First-principles data

1. gas-phase reaction Y(OMe)3 → YH(OMe)2 + HCHO: transition-state theory on ωB97M(2)//PBE0-D3(BJ) (remark: not checked against measurements; the saddle lies below the separated products) log10 of the high-pressure-limit rate constant in s⁻¹ at 200 °C -10.8, log10 of the high-pressure-limit rate constant in s⁻¹ at 300 °C -5.6, log10 of the high-pressure-limit rate constant in s⁻¹ at 400 °C -2.0